First-principles data

Li2GaScO4 [P2/m]
functional: DFT (PBEsol)
θD from the mean sound velocity: 646.8 K

Sc3CoAl3Si2 [P-62m]
functional: DFT (PBEsol)
θD from the mean sound velocity: 631.4 K

tetragonal Ag2Cu2TiTe4 [I-42m, no. 121]
functional: DFT (PBEsol)
θD from the mean sound velocity: 200.7 K

orthorhombic ZrNb3C2N2 [Pmmm, no. 47]
functional: DFT (PBEsol)
θD from the mean sound velocity: 725.1 K

tetragonal ZrIn2Al [I-4m2, no. 119]
functional: DFT (PBEsol)
θD from the mean sound velocity: 359.1 K

orthorhombic VSiC2 [Pmn21, no. 31]
functional: DFT (PBEsol)
θD from the mean sound velocity: 658.4 K

tetragonal MgHgSiGeAs4 [I-4, no. 82]
functional: PET-OMat-S (machine-learned potential)
θD from the mean sound velocity: 259.2 K

tetragonal MoRh2Zn [I4/mmm, no. 139]
functional: DFT (PBEsol)
θD from the mean sound velocity: 387.9 K